Simulation summary

YPt$_{2}$SnP (P4/nmm, tetragonal) / PET-MAD-S 1.6 (machine-learned potential) / volume per atom: 19.6 Å3/atom
LaTiAl$_{2}$O$_{6}$ (P4/mmm, tetragonal) / MACE-MPA-0 (machine-learned potential) (remark: without LO-TO splitting) / highest optical phonon frequency at Γ: 889 cm⁻¹
RuIrGeSi (Pmn2$_{1}$, orthorhombic) / PBEsol / ΔH$_{f}$: -0.50 eV per atom
LiIn (Pm-3m) / MACE-MPA-0 (machine-learned potential) / relative total energy (Fd-3m phase taken as zero): -23.98 meV/atom